compound  case  method  remark  result
interstitial C near the interface of Al2O3 on 4H-SiC(0001)  3.6 Å into the 4H-SiC from interface 2, the C face, (000-1), of 4H-SiC against Al2O3, bonded to 1 C + 3 Si at charge +2, bonded to 1 C + 3 Si at charge -2  HSE06 hybrid DFT  one site in one model; not converged with the cell's size; this method missed its lab check  (0/-1) charge transition level above the VBM of amorphous Al2O3 4.45 eV; conduction band minimum of amorphous Al2O3 minus the (0/-1) charge transition level 0.98 eV
silicon on the aluminum site near the interface of a-Al2O3 on a-SiO2  at a depth of 4.9 Å in amorphous Al2O3 from interface 2, 5-fold coordinated by O  r2SCAN meta-GGA  one site in one model; a metastable level in HSE06; the glass itself may hold the carrier; includes a wider rearrangement of the stack; the same calculation in HSE06 missed its lab check  (+1/0) charge transition level above the VBM of amorphous Al2O3 4.30 eV
interstitially incorporated O close to where an amorphous Al2O3 film meets bixbyite-phase In2O3(001)  layer: amorphous Al2O3, distance from interface 2: 0.4 Å, bonded atoms: 2 Al + 1 In (charge +2), 4 Al (charge -2)  HSE06 hybrid DFT  one site in one model; the defect moves or rebonds away from this site; its depth differs with its charge; this method missed its lab check  (0/-2) charge transition level above the VBM of amorphous Al2O3 2.05 eV; conduction band minimum of amorphous Al2O3 minus the (0/-2) charge transition level 3.39 eV